First-principles data

ordered Cs0.25Rb0.75F2 [#71] / HSE06 / energy of mixing ΔE_mix (reference states: CsF2 and RbF2, both in space group I4/mmm): 4.985 meV atom⁻¹
hexagonal YSi2(10-11), 7.8 Å slab / PBEsol / vacuum work function: 4.1 eV; vs measured: YSi2 (phase not stated): work function 3 eV
Ru5Rh2Al7 [P2/m], Fe substituting for Rh, 1 in 4 / PBEsol / substitutional energy: 1.6 eV
HfZr2TiN4(010) [#12], 6.3 Å slab / r2SCAN+D3(BJ) / vacuum work function: 3.1 eV
InNiGe [#216], neutral Ni-on-Ge antisite, cell size N_atoms = 24 / r2SCAN / average outward movement of the atoms coordinating the defect site: 0.068 Å / largest host-atom relaxation distance: 0.118 Å
Cu2HfS2Se [C2/m] / HSE06 / shortest interatomic distance d_min: 2.284 Å
In6NPAs4 [#6], Se atom occupying an As lattice site (site 2 of 4), on 1 of 8 sublattice sites / HSE06 / substitutional energy: -0.4 eV
Na2PdCl6, neutral missing Na atom in a sheet, cell size N_atoms = 36 / PBEsol / net spin magnetization integrated over the cell: 1 μB / largest atomic spin magnetic moment: 0.104 μB
LaAuAs [#194], Si atom occupying an As lattice site, on 1 of 8 sublattice sites / r2SCAN / substitutional energy: 0.1 eV
CdZn2Te3(100) [#36], 13.1 Å slab / HSE06 / ionisation energy: 5.9 eV
Sc3Sb2Te [#194], neutral Te self-interstitial, 48-atom cell, chemical potentials of the pure elements / PBEsol / E_form: 3.6 eV
La5Ag2Sn [#140] / mBEEF / D(E) averaged from about 0.4 eV below to about 0.4 eV above E_F: 1.199 states/eV per atom
Hf3ZrRh2 [P4/mmm] / BEEF-vdW (remark: doubtful: it includes the strain energy of another functional's geometry) / formation energy per atom: -0.6 eV/atom
L12 VCo3 / r2SCAN / D(E) averaged from about 0.4 eV below to about 0.4 eV above E_F: 0.804 states/eV per atom
orthorhombic perovskite NaOsO3(001), 10.6 Å slab / HSE06 / vacuum work function: 4.8 eV
olivine CoPO4, As atom occupying a P lattice site, 25% As doping / AM05+U (remark: not the ground state) / net spin magnetization integrated over the cell: 16 μB / largest atomic spin magnetic moment: 3.219 μB
CaLa3Te4 [#194] / r2SCAN / D(E) averaged from about 0.4 eV below to about 0.4 eV above E_F: 0.571 states/eV per atom
BaPdZnSb2 [P4/nmm], (110) surface, 7.1 Å film / HSE03+SOC / calculated band gap E_g: 0.0 eV
LiO [P-6m2], (11-20) surface, 7.8 Å film / HSE12 / ionisation energy: 5.3 eV
Nb7S12 [#12], 2D slab, thickness of 2 layers / rev-vdW-DF2 / energy of cleavage: 0.4 J/m²
AlSb, Nb atom occupying an Al lattice site, on 1 of 16 sublattice sites / MACE-MPA-0 (machine-learned potential) / substitutional energy: 2.2 eV
Mg2InN(11-20) [#194], 4.8 Å slab / PET-OMAD-S (machine-learned potential) / γ_surf: 1.3 J/m²
K3GeSe3 [C2/m] / PBEsol / calculated largest eigenvalue gap in the neighborhood of the Fermi level: 1.875 eV / calculated E_LUMO − E_HOMO: 1.875 eV
GaAl5As3Sb3 [Pmm2], Sn substituting for Sb (site 1 of 3), 1 in 6 / r2SCAN / lattice constant a: 4.161 Å / unit-cell parameter b: 4.156 Å / c-axis lattice parameter: 18.02 Å / average of the 4 shortest interatomic distances from the doping site: 2.647 Å / volumetric strain based on volume per atom: 0.113 %